{"formula": "LaInS3", "sg": "#62", "case": "vacant sulfur site, crystallographic site 4c, frac. coords. [0.35, 0.25, 0.51]", "xc": "r²SCAN with HSE06 band edges", "remark": "further charges may be stable", "transition level ε(2+/0) measured from the VBM [eV]": 1.44, "transition level ε(2+/0) measured down from the CBM [eV]": 0.35}
{"formula": "LaY2Ni4Zn2", "sg": "C2/m", "case": "(20-1) surface, ending in half a plane of La over Y", "xc": "r2SCAN", "directionally averaged tensile surface stress [N/m]": 1.4}
{"formula": "(101) RuIrO4 surface", "sg": "#109", "case": "terminated by a half layer of Ru, with O and RuO2 beneath", "xc": "r2SCAN", "workfunction [eV]": 4.85}
{"formula": "ilmenite-type CuVO3", "sg": "#148", "case": "neutral vacant oxygen site, O-rich limit", "xc": "r2SCAN", "E_f (unrelaxed) [eV]": 4.55, "change in total magnetic moment [μB]": 2}